Crystal	Symmetry	Case	Method	Remark	Result
gaseous CF3CH2OCF2CHF2⁻	-	doublet, in loosely held pieces, anion of: 1,1,2,2-tetrafluoroethyl 2,2,2-trifluoroethyl ether	ωB97X-D3(BJ)	-	zero-point energy 2.044 eV
F–Pb pair (neutral atoms, isolated)	-	lowest-energy state found, with respect to the isolated atoms	scalar-relativistic r²SCAN	not checked against measurements	interaction energy (0.6 Å apart) 644.9 eV; interaction energy (0.7 Å apart) 376.8 eV; interaction energy (0.8 Å apart) 228.8 eV
gas-phase reaction CoCl2 → CoCl + Cl	-	-	RPBE//PBE0-D3(BJ)	-	reaction enthalpy at 298 K 385.4 kJ/mol
gaseous SiBr2I	-	name: dibromoiodosilyl radical	CCSD(T)//ωB97X-D3(BJ)	-	adiabatic ionization energy 7.43 eV
monoclinic hafnium oxide	P21/c, monoclinic	Ru_i center, charge -1, spin 1/2, about C1 symmetry, nucleus: Ru with 4 O at 2.04 to 2.28 Å and 5 Hf at 2.59 to 2.76 Å, part of the defect and with the most spin	DD-PBE0 on HSE06 geometries	transition-metal guests' couplings missed their lab check; this charge is never the stable one; the orbital term is left out, and may be large	isotropic ¹⁰¹Ru hyperfine coupling a -120 MHz; axial ¹⁰¹Ru hyperfine coupling b (A∥ = a + 2b) -23.7 MHz
the reaction SiBrI2* → SiI2* + Br* on Si-terminated TiSi(210) (axes b < c < a)	-	-	harmonic transition-state theory on r²SCAN+rVV10//rev-vdW-DF2	the same calculation in rev-vdW-DF2 missed its lab check on barriers; a bond is so stretched that an adsorbate may be little more than its pieces; no saddle was found on the path	log10 of the backward rate constant in s⁻¹ (300 °C, per site at unit coverages) 10.4
one Hf atom on a perfect hexagonal SiO2 bilayer sheet without a substrate	-	-	r²SCAN+rVV10	not checked against measurements; assumes that the spin changes freely; a lower state that displaces an atom of the sheet isn't counted	barrier to pass through the sheet from its deepest site 2.52 eV
a 5-layer stack of MoS2 in AbA BaB AcA CbC BcB stacking	-	sites lettered from the bottom, anions in capitals	r²SCAN+rVV10	-	spacing between the facing atomic planes of layers 1 and 2 (from the bottom) 3.118 Å; spacing between the facing atomic planes of layers 2 and 3 (from the bottom) 3.090 Å; spacing between the facing atomic planes of layers 3 and 4 (from the bottom) 3.090 Å; spacing between the facing atomic planes of layers 4 and 5 (from the bottom) 3.116 Å
bare Rh(111)	-	C atom (in C5H5Ru; bonded to H, 2 C and Ru; one of 5 alike) of the adsorbed product of the step RuCp2 → Ru(C5H5)* + C5H5*, coverage 1.01 per nm²	r²SCAN on r²SCAN+rVV10 geometries	the product may have lower forms	Bader charge of C (ground state) -0.12 e; Bader charge of C (with the core hole, counting its charge) -1.24 e; adsorbate's gain of Bader electrons with the core hole (which overstates the charge transfer) 0.87
gas-phase dissociative ionization e⁻ + InMe2I → InMe2⁺ + I + 2 e⁻	-	-	PBE0-D3(BJ)//ωB97X-D3(BJ)	not checked against measurements	thermochemical threshold energy at 0 K 9.00 eV
electron-impact dissociative attachment of NbH2 gas forming NbH and H⁻	-	-	ωB97M-V//ωB97X-D3(BJ)	not checked against measurements	thermochemical threshold energy at 0 K 1.99 eV
Si(100)(2×1)-H, one H atop each dimer atom	-	etch step (*Si)SiF3 + HF(g) + HF(g) → *SiH + HF(g) + SiF4(g) (HF breaking the last Si-Si back bond, with a second HF as the proton's relay; once the site has reacted with 2 HF), 1.18 nm² supercell	ωB97M-V//r²SCAN+rVV10 with a CCSD(T) cluster correction	not checked against measurements	co-adsorption energy of both molecules before reaction (negative if bound) -0.63 eV; reaction energy (from the separated reactants to the separated products) -1.54 eV; reaction energy (from the separated reactants to the adsorbed products, before desorption) -1.99 eV; desorption energy of both gaseous products 0.46 eV
an isolated pair of neutral Sc and Ba atoms	-	lowest electronic state found, head-on collision, by centre-of-mass energy	scalar-relativistic MP2	not checked against measurements; less sure, as one determinant describes the pair poorly	distance of closest approach (at 3 eV) 2.173 Å
low-density amorphous structure of InGaZnO4 at 5.24 grams per cubic centimetre	-	Zn atom (bonded to 4 O; 2.85 Å from the defect) at an O vacancy holding one H (charge -1; as H on metal; the missing O was bonded to 1 In, 1 Ga and 1 Zn; nearest metals Ga at 1.7 Å, Zn at 1.9 Å, Zn at 2.9 Å, In at 3.2 Å and In at 3.6 Å)	HSE06 on r²SCAN geometries	such values missed their lab check; a learned potential made the glass; it may ionize in a larger cell; metals trap two of the electrons, and in HSE06 such forms are almost never as stable as charge +1; the sign means little, as η is near 1	quadrupole coupling C_Q of ⁶⁷Zn -30.6 MHz
reaction Ru(PhEt)(chd)* → Ru(cyclo[CH2CHCHCHCHCH])(PhEt)* + H* on Ru(0001) precovered with 7.5 NH per nm²	-	1.59 nm² cell, PhEt: ethylbenzene, chd: 1,3-cyclohexadiene	r²SCAN+rVV10//rev-vdW-DF2	the same calculation in rev-vdW-DF2 missed its lab check on clean surfaces' barriers; it binds differently on the clean surface	energy of the transition state less that on the clean surface, both relative to the gas 0.56 eV
gaseous ZnMe(SiMe3)	-	name: methyl(trimethylsilyl)zinc	ωB97M-V//ωB97X-D3(BJ)	not checked against measurements	vertical ionization energy 8.30 eV; adiabatic ionization energy 7.73 eV